Reacted HCl (split into Cl (on Hf) and H (on O)) on non-crystalline HfO2 carrying 6.7 fluorine atoms per nm² of surface (coverage = 0.84/nm2) was studied in r²SCAN on r²SCAN+rVV10 geometries (remark: one small patch, and a learned potential made the glass; the surface is metastable, as it has a lower form; other products may be lower), where its vacuum level (VL) shift due to the adsorbate, referenced to the adsorbate-free surface equals 0.39 eV.